Q: What does r2SCAN meta-GGA give for Ca4Nb2O9 (P-1)?
A: The mean Bader basin volume (Ca) is 11.6 Å³, the mean Bader basin volume (Nb) is 9.1 Å³ and the mean Bader basin volume (O) is 14.2 Å³.

Task: estimate the r2SCAN+U shifted to the HSE06 gap result for Sr3BiMn2Ti2O12 (C2/m).
Answer: refractive index at long wavelengths 2.62, electronic permittivity 6.89, birefringence at long wavelengths 0.492, birefringence at 589 nm 0.715, onset of direct absorption at 1 per μm 1.94 eV and theoretical onset above band gap 0.06 eV